First-principles data

Q: What does B3LYP-D4/C-PCM give for the transition state in the aqueous cleavage of the Hf-O bond of Hf(OH)3-OAl(OH)2(H2O) (a cluster model of doped or mixed HfO2) by water (3 further explicit waters, in pure water, hydrolysis; at this point: Hf-O breaks)?
A: The imaginary frequency (absolute value) is 88 cm^-1.

Q: What does ωB97X-V give for the transition state of the gas-phase reaction MoOF4 + Si(OCH3)(OSiH3)3 → Mo(OSi(OSiH3)3)(CH3O)F4 (singlet path; second reactant: a molecular model of a methoxy group; surface modeled: silica)?
A: The imaginary frequency ν‡ (absolute value) is 85 cm^-1 and the Hirshfeld fragment charge (first reactant) is -0.02 e.

Task: estimate the ωB97X-D3(BJ) result for the transition state of the gas-phase abstraction Ir(Me-amd)(CO)2 + Cl → Ir(CH3NC(CH3)NCH2)(CO)2 + HCl (doublet path; Me-amd: N,N'-dimethylacetamidinate).
Answer: imaginary frequency ν‡ (absolute value) 532 cm^-1, length of the additional Ir-Cl bond between the two reactants 3.25 Å, Mayer bond order of the additional Ir–Cl bond between the two reactants 0.21, length of the additional N-Cl bond between the two reactants 3.06 Å, Mayer bond order of the additional N–Cl bond between the two reactants 0.13 and Hirshfeld fragment charge (first reactant) 0.39 e

Q: What does ωB97X-D3(BJ) give for the transition state of the gas-phase addition Mo((CH3)3CN)2(N(CH3)2)2 + SiH4 → MoH(SiH3NC(CH3)3)((CH3)3CN)(N(CH3)2)2 (S = 0 pathway)?
A: The imaginary frequency ν‡ (absolute value) is 167 cm^-1, the length of the additional Mo-Si bond between the two reactants is 2.84 Å, the Mayer bond order of the additional Mo–Si bond between the two reactants is 0.20 and the Hirshfeld fragment charge (first reactant) is 0.24 e.

Task: estimate the ωB97X-D3(BJ) result for the transition state of the gas-phase ligand exchange TaCp(CO)4 + AlCl3 → TaCl(CO)4 + AlCpCl2 (singlet path, step 1 of 2).
Answer: imaginary frequency ν‡ (absolute value) 115 cm^-1 and Hirshfeld fragment charge (first reactant) 0.24 e

Q: What does ωB97X-D3(BJ) give for the transition state of the gas-phase protolysis SiHCl3 + PH3 → PH2SiCl3 + H2 (singlet path)?
A: The imaginary frequency ν‡ (absolute value) is 1642 cm^-1, the length of the additional H-P bond between the two reactants is 2.16 Å, the Mayer bond order of the additional H–P bond between the two reactants is 0.14 and the Hirshfeld fragment charge (first reactant) is -0.22 e.

Q: What does ωB97X-D3(BJ) give for the SiHCl$_{3}$ + CH$_{3}$SH → SiCl$_{3}$SCH$_{3}$ + H$_{2}$ protolysis transition state in the gas phase (S = 0 pathway)?
A: The imaginary frequency ν‡ (absolute value) is 1388 cm^-1, the length of the additional Si-H bond between the two reactants is 1.95 Å, the Mayer bond order of the additional Si–H bond between the two reactants is 0.14 and the Hirshfeld fragment charge (first reactant) is -0.23 e.

Task: estimate the ωB97X-D3(BJ) result for the RuOF$_{3}$I + HI → RuOF$_{2}$I$_{2}$ + HF protolysis transition state in the gas phase (S = 0 pathway).
Answer: imaginary frequency ν‡ (absolute value) 755 cm^-1 and Hirshfeld fragment charge (first reactant) -0.16 e

Q: What does ωB97X-D3(BJ) give for the W(CH$_{3}$)$_{5}$F + HF → W(CH$_{3}$)$_{4}$F$_{2}$ + CH$_{4}$ protolysis transition state in the gas phase (S = 0 pathway)?
A: The imaginary frequency ν‡ (absolute value) is 794 cm^-1 and the Hirshfeld fragment charge (first reactant) is 0.04 e.

Q: What does ωB97X-D3(BJ) give for the transition state of the gas-phase abstraction ScBr3 + GeH3 → ScBr2 + GeH3Br (doublet path)?
A: The imaginary frequency ν‡ (absolute value) is 91 cm^-1, the Hirshfeld fragment charge (first reactant) is -0.31 e and the spin density summed over the first reactant's atoms is 0.96.

Q: What does ωB97X-D3(BJ) give for the TS for the homogeneous vapor-phase exchange of ligands that converts Sn(C$_{2}$H$_{5}$)Cl$_{3}$ and Zn(C$_{2}$H$_{5}$)$_{2}$ into Sn(C$_{2}$H$_{5}$)$_{2}$Cl$_{2}$ and Zn(C$_{2}$H$_{5}$)Cl (S = 0 pathway)?
A: The imaginary frequency ν‡ (absolute value) is 111 cm^-1, the length of the additional Cl-Zn bond between the two reactants is 2.77 Å, the Mayer bond order of the additional Cl–Zn bond between the two reactants is 0.16 and the Hirshfeld fragment charge (first reactant) is -0.01 e.

Task: estimate the ωB97X-D3(BJ) result for the SiBr4 + (CH3)2NNH2 → SiBr3NHN(CH3)2 + HBr TS (protolysis, gas phase) (singlet path).
Answer: imaginary frequency ν‡ (absolute value) 123 cm^-1 and Hirshfeld fragment charge (first reactant) -0.34 e

Task: estimate the ωB97X-V result for the saddle point for gas-phase formation of W(SiF$_{2}$CH$_{3}$)(CH$_{3}$)$_{5}$ from W(CH$_{3}$)$_{6}$ and SiF$_{2}$ by insertion (S = 0 pathway).
Answer: imaginary frequency ν‡ (absolute value) 96 cm^-1 and Hirshfeld fragment charge (first reactant) 0.02 e

Task: estimate the ωB97X-D3(BJ) result for the TS for the homogeneous vapor-phase exchange of ligands that converts TiF$_{4}$ and Ga(CH$_{3}$)$_{3}$ into Ti(CH$_{3}$)F$_{3}$ and Ga(CH$_{3}$)$_{2}$F (singlet pathway, elementary step 1 of 2).
Answer: imaginary frequency ν‡ (absolute value) 50 cm^-1 and Hirshfeld fragment charge (first reactant) -0.16 e

Task: estimate the ωB97X-D3(BJ) result for the Ta(CH$_{3}$)$_{3}$Cl$_{2}$ + HBr → Ta(CH$_{3}$)$_{2}$BrCl$_{2}$ + CH$_{4}$ protolysis transition state in the gas phase (S = 0 pathway).
Answer: imaginary frequency ν‡ (absolute value) 326 cm^-1 and Hirshfeld fragment charge (first reactant) 0.02 e

Q: What does ωB97X-D3(BJ) give for the transition state of the gas-phase protolysis MoOCl3 + (CH3)2NNH2 → MoO(CH3N(CH3)NH)Cl2 + HCl (doublet path)?
A: The imaginary frequency ν‡ (absolute value) is 667 cm^-1, the Hirshfeld fragment charge (first reactant) is -0.37 e and the spin density summed over the first reactant's atoms is 0.97.